| compound | space group | functional | magnetic moment per atom [μ_B/atom] |
|---|---|---|---|
| Li2BaTa2O7 | I4/mmm | DFT-r2SCAN | 0.00 |
| monoclinic PbGeTeS | Pc | DFT-PBE | 0.00 |